decomposition of surface-bound (CH3)2NNH2 to surface-bound CH3N(CH2)NH2 and H on Ru(0001) with 2.9 coadsorbed CH2CHCH2 per nm², supercell area of 1.02 nm²
functional: harmonic transition-state theory on RPBE//rev-vdW-DF2
remark: any barrier to entering the layer is left out; may be too fast, as any rise to the separated fragments isn't counted
log10(reaction probability per collision from the gas) at 300 °C, site blocking by the layer ignored: -18.6

loss of one H atom from adsorbed N<sub>2</sub>H<sub>4</sub> to the Mo(110) surface, leaving NH<sub>2</sub>NH* and H*, at a C<sub>6</sub>H<sub>6</sub> precoverage of 1.7 per nm², surface cell area 1.75 nm²
functional: harmonic transition-state theory on r2SCAN+rVV10//rev-vdW-DF2
remark: the same calculation in rev-vdW-DF2 missed its lab check on clean surfaces' barriers; any barrier to entering the layer is left out
log10(reaction probability per collision from the gas) at 300 °C, site blocking by the layer ignored: 0.0

decomposition of surface-bound Si<sub>2</sub>Cl<sub>6</sub> to surface-bound SiCl<sub>2</sub>SiCl<sub>3</sub> and Cl on Si-terminated CoSi<sub>2</sub>(111) bearing an Cl precoverage of 8.1 per nm², surface cell area 1.12 nm²
functional: harmonic transition-state theory on r2SCAN+rVV10//rev-vdW-DF2
remark: the same calculation in rev-vdW-DF2 missed its lab check on clean surfaces' barriers; the saddle has no imaginary mode on a rigid slab; the surface itself rearranges; the layer rearranges into a higher form than its reference, and a lower one may exist; the saddle is mainly another motion than the bond's breaking; may be too fast, as any rise to the separated fragments isn't counted
log10(reaction probability per collision from the gas) at 300 °C, site blocking by the layer ignored: -39.3

splitting of IrCl(CO)<sub>3</sub>* into IrCl(CO)<sub>2</sub>* and CO* on the (111) face of iridium with preadsorbed boron at 21.3 × 10¹⁴ cm⁻², surface cell area 1.03 nm²
functional: harmonic transition-state theory on r2SCAN+rVV10//rev-vdW-DF2
remark: the same calculation in rev-vdW-DF2 missed its lab check on clean surfaces' barriers; the barrier may be too high, as the path starts above the reactants' lowest state; the search may have missed a lower arrangement of the layer; may be too fast, as any rise to the separated fragments isn't counted
log10 of the reaction probability per incident gas molecule at 300 °C: 0.0

the reaction Rh(MeCp)(chd)* → Rh(MeCp)* + chd* on Rh(111) precovered with 7.6 O per nm², 1.57 nm² cell, chd: 1,3-cyclohexadiene
functional: harmonic transition-state theory on optB88-vdW//rev-vdW-DF2
remark: the same calculation in rev-vdW-DF2 missed its lab check on clean surfaces' barriers; the layer has a lower arrangement that the search missed; the search may have missed a lower arrangement of the layer; any barrier to entering the layer is left out; DFT didn't follow the whole path; may be too fast, as any rise to the separated fragments isn't counted
log10(reaction probability per collision from the gas) at 300 °C, site blocking by the layer ignored: -0.1

Co(CO)<sub>3</sub>(NO)* → Co(CO)<sub>3</sub>* + NO* over CoSi(100) terminated by Co and Si, CO precoverage 3.4 nm⁻², surface cell area 1.17 nm²
functional: harmonic transition-state theory on r2SCAN+rVV10//rev-vdW-DF2
remark: the same calculation in rev-vdW-DF2 missed its lab check on clean surfaces' barriers; the barrier may be too high, as the path starts above the reactants' lowest state; the slab's lower magnetic state isn't used; may be too fast, as any rise to the separated fragments isn't counted
log10(reaction probability per collision from the gas) at 300 °C, site blocking by the layer ignored: 0.0

Al(C<sub>2</sub>H<sub>5</sub>)<sub>3</sub>* ⟶ Al(C<sub>2</sub>H<sub>5</sub>)<sub>2</sub>* + C<sub>2</sub>H<sub>5</sub>* on Al/Ni-terminated NiAl(110) with an iPr-amd areal density of 1.2 per nm², 1.64 nm² cell, iPr-amd: N,N'-diisopropylacetamidinate
functional: harmonic transition-state theory on optB88-vdW//rev-vdW-DF2
remark: the same calculation in rev-vdW-DF2 missed its lab check on clean surfaces' barriers; an earlier saddle may be higher; may be too fast, as any rise to the separated fragments isn't counted
log10(reaction probability per collision from the gas) at 300 °C, site blocking by the layer ignored: -4.2

the reaction Ti(CH3)2Cp2* → Ti(cyclo[CCHCHCHCH])(CH3)2(Cp)* + H* on Si-terminated C54-TiSi2(111) precovered with 8.8 Si per nm², 1.82 nm² cell
functional: harmonic transition-state theory on optB88-vdW//rev-vdW-DF2
remark: the same calculation in rev-vdW-DF2 missed its lab check on clean surfaces' barriers; the search may have missed a lower arrangement of the layer; may be too fast, as any rise to the separated fragments isn't counted
log10 of the reaction probability per incident gas molecule at 300 °C: -5.3

reaction Mo((CH3)3CN)2(N(CH3)2)2* → Mo((CH3)3CN)2(CH3NCH2)(N(CH3)2)* + H* on Si-terminated tetragonal MoSi2(112) precovered with 4.8 CH3 per nm², surface cell area 1.65 nm²
functional: harmonic transition-state theory on RPBE//rev-vdW-DF2
remark: the barrier may be too high, as the path starts above the reactants' lowest state; the surface itself rearranges; the layer rearranges into a higher form than its reference, and a lower one may exist; may be too fast, as any rise to the separated fragments isn't counted
log10(reaction probability per collision from the gas) at 300 °C, site blocking by the layer ignored: -35.0

the reaction Ni(PF3)4* → Ni(PF3)3* + PF3* on Si-terminated NiSi2(111)
functional: harmonic transition-state theory on r2SCAN+rVV10//rev-vdW-DF2
remark: the same calculation in rev-vdW-DF2 missed its lab check on barriers; only an estimate, as no saddle converged
log10 of the reaction probability per incident gas molecule at 300 °C: -12.4

TaF<sub>5</sub>(ads) → TaF<sub>4</sub>(ads) + F(ads) on TaSi<sub>2</sub>(10-12) (Si termination, Si precoverage 15.7 nm⁻²), surface cell area 1.53 nm²
functional: harmonic transition-state theory on rev-vdW-DF2
remark: this method missed its lab check on clean surfaces' barriers; the layer has a lower arrangement that the search missed; the surface itself rearranges; the layer is metastable
log10 of the reaction probability per incident gas molecule at 300 °C: 0.0